Computed values

| crystal | space group | case | functional | remark | result |
|---|---|---|---|---|---|
| clean Si(100)-p(2×2) surface with asymmetric dimers | - | C atom (bonded to H and 2 O, and to Si of the surface) of intact adsorbed HCOOH, coverage 0.85 per nm² | PBEsol ΔSCF on r²SCAN+rVV10 geometries | not checked against measurements; at best metastable, as a reacted form is lower | ΔBE(C 1s) vs. C bonded to H and 2 O in HCOOH(g) -4.15 eV |
| L12 Rh3Sc | - | r2SCAN structure | HSE06 + Boltzmann transport with a constant mean free path | not checked against measurements | orbital contribution to the transverse MR ratio (3-axis avg., B·λ = 100 T·nm) 0.67 %; orbital contribution to the transverse MR ratio (3-axis avg., B·λ = 1000 T·nm) 28 %; three-axis-averaged longitudinal orbital magnetoresistance at Bλ = 100 T·nm 0.20 %; three-axis-averaged longitudinal orbital magnetoresistance at Bλ = 1000 T·nm 2.9 % |
| the aqueous cleavage of the B-O bond of B(OH)2-OPO(OH)2 (a cluster model of borophosphosilicate glass) by water | - | 3 further explicit waters, in pure water, associative path | DLPNO-CCSD(T)/CBS//B3LYP-D4 plus ωB97M-V/SMD solvation | this method missed its lab check; in ωB97M-V/SMD it lies below a neighboring minimum, so is no barrier from that side | ΔG(separated reactants → TS2) at 25 °C (H transfer) 9.6 kJ mol⁻¹ |
| Mo2IrB2 | Pnnm | r2SCAN structure, axes c < a < b | HSE06 + Boltzmann transport with a constant mean free path | not checked against measurements | orbital contribution to the transverse MR ratio (3-axis avg., B·λ = 100 T·nm) 2.5 %; orbital contribution to the transverse MR ratio (3-axis avg., B·λ = 1000 T·nm) 50 %; three-axis-averaged longitudinal orbital magnetoresistance at Bλ = 100 T·nm 1.0 %; three-axis-averaged longitudinal orbital magnetoresistance at Bλ = 1000 T·nm 16 % |
| homogeneous gas reaction MoO2F2 + Si2H6 → Mo(SiH3O)2F2 (addition route) | - | - | PBE0-D3(BJ)//ωB97X-D3(BJ) | not checked against measurements | ΔrH(298 K) -113.5 kJ mol⁻¹ |
| clean Ru(0001) surface | - | band of the in-plane vibration of H bonded to three Ru (the higher in wavenumber of 2 such; one mode per cell) at the reacting site after the step aniline → NHPh* + H* (aniline dissociates at a bond to H), 1.0 nm² cell | r²SCAN+rVV10 | such values missed their lab check in r2SCAN+rVV10; the product may have lower forms | harmonic frequency ω 823 cm⁻¹; harmonic frequency with H replaced by D 581 cm⁻¹ |
| first transition state for cleavage of the Si-N bond in the silicon nitride cluster model Si(NHSiH3)(NH2)2-NH2 by aqueous OH⁻ | - | 3 further explicit waters, etchant at 1 mol/L, associative path; at this point: Si-O forms | B3LYP-D4/C-PCM | - | internuclear distance of the scissile Si–N bond to the leaving group 1.730 Å; magnitude of the imaginary vibrational frequency 154 cm⁻¹; d(Si–O) of the forming bond 2.468 Å; bond angle between the attacking and departing groups 82 ° |
| a-In–Ga–Zn–O with cation ratio In:Ga:Zn = 4:1:1 | - | O atom (bonded to 1 In, 1 Ga and 2 Zn at 1.88 to 2.22 Å), defect-free, quenched sample 4 | r2SCAN | such values missed their lab check; a learned potential made the glass | ¹⁷O quadrupolar coupling constant C_Q -3.35 MHz; quadrupolar asymmetry 0.78 |
| CoSi2 (cobalt disilicide) | Fm-3m | interstitial silver (Ag_{i}) | RPBE | not checked against measurements; may not be converged with the cell's size | formation energy above that of the most favorable Ag site, at the Co-rich extreme where the formation energy of a native defect falls to zero 0.66 eV; formation energy above that of the most favorable Ag site, at the Si-rich extreme where the formation energy of a native defect falls to zero 1.55 eV; E_f − E_f,min for Ag sites at mid-range chemical potentials 1.10 eV |
| wurtzite gallium nitride | - | interstitial tantalum (Ta_{i}), in its lowest form at each charge | HSE06 | the same atoms are lower as another defect; it may have changed its form; not checked against measurements | thermodynamic transition level ε(+3/+2) relative to the valence band maximum under -2% biaxial strain in the (001) plane 1.923 eV |
| interstitial O2 in an amorphous In–Ga–Zn oxide with atomic ratio In:Ga:Zn = 3:1:2 | - | at a site beside a void where it rests at charge 0 as a triplet O2 molecule, with O bonded to In at 2.59 Å, and O bonded to no metal, Fermi level at the conduction band minimum, against O2 gas | HSE06 (relaxed in HSE06) | a learned potential made the glass; not checked against measurements, and a related check on crystals missed; without dispersion; one site in one model | formation energy in charge state 0 1.20 eV; formation energy in charge state -1 0.74 eV; formation energy in charge state -2 0.56 eV |
| amorphous In-Ga oxide (In:Ga = 1:1) | - | O atom (bonded to 2 In and 1 Ga; 2.37 Å from the defect) at an O vacancy holding one H (charge +1; as H on metal; the missing O was bonded to 4 In; nearest metals In at 2.2 Å, In at 2.3 Å, In at 2.4 Å, In at 2.5 Å and In at 3.7 Å) | HSE06 on r²SCAN geometries | such values missed their lab check; a learned potential made the glass | ¹⁷O quadrupolar coupling constant C_Q 5.22 MHz |
| amorphous Ga-Zn-O with Ga:Zn = 1:2 | - | O atom (neighbours Ga at 1.86 Å (which has 4 O), Ga at 1.88 Å (4 O), Zn at 2.11 Å (4 O); 2.46 Å from the defect) at interstitial H (charge -1; as H on metal; nearest metals Zn at 1.6 Å, Zn at 1.8 Å, Ga at 2.8 Å, Ga at 2.9 Å and Ga at 3.1 Å) | HSE06 ΔSCF on r²SCAN geometries | not checked against measurements; a learned potential made the glass; usually not the lowest form at this charge; without the cell's charged background, about 0.2 eV higher per unit of positive charge | ΔEB(O 1s) with respect to the pristine-film O average -0.11 eV |
| InGaZnO4 (IGZO) | P2/m | vacant gallium site next to a tungsten-on-indium substitution (Va_{Ga}–W_{In}), Ga and Zn ordered in rows, charge +1, spin 1/2, on the In site with 6 O at a mean 2.19 Å, about C1 symmetry, nucleus: W with 7 O at 1.79 to 2.41 Å, part of the defect, 4.52 Å from the atom with the most spin | HSE06 | transition-metal guests' couplings missed their lab check; not fully relaxed; the isotropic part lacks core polarization; in a test radical the isotropic part was over 25% off the all-electron value | dipolar hyperfine constant T(¹⁸³W) (A∥ = A_iso + 2T) -0.03 MHz |
| La-doped wurtzite Al0.75Sc0.25N with La on 12.5% of cation sites | - | stress-free, one quasi-random Al30Sc12La6N48 cell | r²SCAN+rVV10 | - | ρ 4.002 g/cc; effective polar phonon frequency perpendicular to c 515 cm⁻¹; effective polar phonon frequency along c 431 cm⁻¹ |
| gaseous ReBr | - | name: rhenium monobromide | PBE0-D3(BJ)//ωB97X-D3(BJ) | not checked against measurements; a ground state's spin is unsure | ionisation energy (vertical) 7.86 eV; adiabatic ionization potential 7.58 eV; vertical first electron affinity 1.66 eV; electron affinity (adiabatic) 1.69 eV |
| amorphous HfO2 surface at a coverage of 6.7 OH per nm² | - | Cl atom (bonded to B; accepting an H bond from O; one of 2 alike) of intact adsorbed BCl3, coverage 0.84 per nm² | HSE06 ΔSCF on r²SCAN+rVV10 geometries | its lab check passed, but had no case like this; one small patch, and a learned potential made the glass; a bond of the surface opens | Cl 2p3/2 core-level binding energy (CLBE, from the surface's pre-adsorption vacuum level, aligned to one measured peak) 203.98 eV |
| Sc7P3 | P63mc | - | RPBE//rev-vdW-DF2 | not checked against measurements | ΔfH at T = 298 K, harmonic, referenced to Sc(s) + black P -0.949 eV atom⁻¹ |
| La-doped wurtzite Al0.75Sc0.25N with La on 8.33% of cation sites | - | (0001) film at +2% biaxial strain, one quasi-random Al32Sc12La4N48 cell, uniform polarization reversal through the layered hexagonal structure | LDA | not checked against measurements | energy barrier for polarization reversal 185.0 meV per formula unit; total energy change on polarization reversal with the dopant configuration frozen 24.9 meV per formula unit; c-axis spontaneous polarization, half the polarization change on switching 96.9 μC/cm² |
| gas-phase reaction HfI4 + Si(NH2)3 → HfI3 + SiI(NH2)3 | - | second reactant: a molecular model of a K centre, which is a threefold Si with an unpaired electron; surface modeled: silicon nitride | transition-state theory with Eckart tunneling on ωB97M-V//ωB97X-D3(BJ) | not checked against measurements; in ωB97M-V at 300 °C it's limited by collisions, so only an upper bound; the pair has a much lower bound form, so the molecule may stay on the site instead; another of the model's groups binds in the highest saddle, which may lie too low; overstated, as the saddle lies below the reactants; the pair may be trapped as a complex; strong spin-orbit coupling is left out | log10(k∞/cm³ molecule⁻¹ s⁻¹) at 100 °C -9.6; log10(k∞/cm³ molecule⁻¹ s⁻¹) at 200 °C -9.5; log10(k∞/cm³ molecule⁻¹ s⁻¹) at 300 °C -9.5; log10(k∞/cm³ molecule⁻¹ s⁻¹) at 400 °C -9.5 |
| RuAl (ruthenium aluminide) | Pm-3m | manganese-on-ruthenium substitution (Mn_{Ru}) | RPBE on r²SCAN geometries | not checked against measurements | dissolution energy of Mn with elemental bulk Mn and Ru as reference states 0.24 eV |
| amorphous In-Zn-O with In:Zn = 1:3 | - | Zn atom (bonded to 4 O; 2.76 Å from the defect) at an O vacancy (charge +2; the missing O was bonded to 2 In and 1 Zn; nearest metals In at 2.3 Å, Zn at 2.3 Å, In at 2.7 Å, Zn at 2.8 Å and Zn at 2.9 Å) | r2SCAN | such values missed their lab check; a learned potential made the glass | QCC C_Q for Zn-67 17.9 MHz; quadrupolar asymmetry 0.44 |
| 4H-silicon carbide | - | carbon self-interstitial (C_{i}), 4H polytype, charge -1, Cs symmetry, local vibrational mode: the 2nd highest of 4 | r2SCAN | - | mode kinetic energy fraction on the defect C 0.71; fraction of the mode's kinetic energy on a Si atom 1.77 Å from the defect's C atom 0.09; fraction of the mode's kinetic energy on a Si atom 1.78 Å from the defect's C atom 0.07; E_kin(atom)/E_kin(mode) for one C at 1.43 Å from the defect C 0.03; polar angle θ of the displacement relative to c (defect C) 90 ° |
| polar o-phase (Pca21) HfO2 containing uncompensated O vacancies at a site concentration of 1.56% | - | (001) film at 0% biaxial strain, Hf32O63 cell | r²SCAN+rVV10 | - | ρ 10.559 g/cc; effective frequency of the polar phonons 314 cm⁻¹ |